[DFT-PBEsol] B₃C₆PN₂ [P1]: mean distance from P to its 4 nearest neighbours = 1.796 Å
[DFT-r2SCAN] Zn₄Sn₄SbP₇ [P1]: mean distance from P to its 4 nearest neighbours = 2.463 Å
[DFT-PBE] Al₄AsP₂Sb [Amm2]: mean distance from P to its 4 nearest neighbours = 2.427 Å
[DFT-PBE] B₃PN₂ [Cmc2₁]: mean distance from P to its 4 nearest neighbours = 1.913 Å